We ran r2SCAN on dysprosium oxysulfide [P-3m1, trigonal] (remark: 4f levels left out) and found that its calculated E_gap is 3.38 eV.